Crystal & Symmetry & Case & Functional & Remark & Result \\
\hline
Na2CS3 & C2/c & Zn substituting for Na, 1 in 12 & HSE06 & - & calculated largest spacing between adjacent energy levels near the Fermi level 2.063 eV; calculated electronic gap between occupied and empty levels 0.000 eV \\
triclinic CuAg$_3$N$_4$C$_4$O$_4$ & P$\bar{1}$ & - & rev-vdW-DF2 & - & density 3.818 g cm⁻³; average nearest-neighbor distance 1.425 Å; lattice parameter along the a axis 5.689 Å; average distance from Ag to its 2 nearest neighbors 2.165 Å; average distance from Cu to its 2 nearest neighbors 1.887 Å \\
orthorhombic IrIn$_2$O$_6$ & Pnnm & point defect v$_{In}^{0}$, 36-atom supercell, elemental reference states & SevenNet-l3i5 (machine-learned potential) & - & E$_f$ 5.96 eV \\
tetragonal NaAg$_2$PS$_4$ & I$\bar{4}$2m & point defect Ag$_{P}^{0}$, 32-atom supercell, elemental reference states & r²SCAN & - & E$_f$ 4.65 eV \\
TaMo & P4/nmm & neutral O interstitial, 32-atom cell & HSE06 & - & density of states within about 0.4 eV of the Fermi energy 0.544 states/eV per atom \\
trigonal KNiRhCl$_6$ & P312 & point defect Ni$_{i}^{0}$, 27 atoms per supercell & r²SCAN & - & net spin magnetisation per cell 6 μB; largest atomic spin magnetic moment 1.542 μB \\
V2Ru3In & P4/mmm & neutral Ru vacancy (4-fold site), 24-atom cell, from the pure elements & vdW-DF3-opt1 & doubtful: it includes the strain energy of another functional's geometry & E$_f$ 1.12 eV \\
cubic AuBiAs & P2$_1$3 & (001) facet, 13.1 Å thick & BLYP & - & work function Φ 4.03 eV \\
cubic BeHg$_3$S$_4$ & P$\bar{4}$3m & - & MGGAC & - & m$_e$* 0.17 mₑ \\
orthorhombic ZrCoSi & Pnma & (001) facet, 17.6 Å thick & SG4 & - & work function Φ 3.31 eV \\
CaPS$_3$ & - & point defect v$_{P}^{0}$ in a sheet, 40 atoms per supercell & LDA & doubtful & IP 4.70 eV \\
rhombohedral Cd$_7$Se$_2$Te$_5$ & R3m & point defect H$_{i}^{0}$, 42 atoms per supercell & PBEsol & doubtful: the moment doesn't fit the electron count, so bands are partly filled on this k-mesh & net spin magnetisation per cell 0.556 μB; largest atomic spin magnetic moment 0.037 μB \\
HfMnIr2 & Fm-3m & neutral Mn-on-Ir antisite, 32-atom cell & PBEsol+DMFT & - & maximum dynamically screened moment of a d shell in the paramagnetic state 4.004 μB; largest unscreened (instantaneous) d-shell local moment 4.099 μB \\
tetragonal CsCdBr$_2$Cl & P4/mmm & - & LDA & doubtful: it includes the strain energy of another functional's geometry & enthalpy of mixing ΔH$_{mix}$ from the Pm$\bar{3}$m end members CsCdCl$_3$ and CsCdBr$_3$ 4.569 meV atom⁻¹ \\
tetragonal NbIrNiZn & I$\bar{4}$m2 & point defect Li$_{Ni}$, 1 out of 8 & HSE03 & doubtful: the average over energy may be far from the value at the Fermi level itself, and can even change the other way & density of states within about 0.4 eV of the Fermi energy 0.305 states/eV per atom \\
hexagonal Y$_3$Ni$_2$AuIn$_3$ & P$\bar{6}$2m & (10$\bar{1}$0) facet, 6.5 Å thick & HSE06 & doubtful: it includes the strain energy of another functional's geometry & E$_{surf}$ 1.38 J m⁻² \\